{"formula": "CdHg2Mg2S4Se", "sg": "Imm2, orthorhombic", "xc": "GGA-PBEsol", "remark": "doubtful: the cell and its end members may not have kept one structure", "ΔE_mix vs. Imm2 Cd3Mg2S4Se and Imm2 Hg3Mg2S4Se [meV atom⁻¹]": 5.253}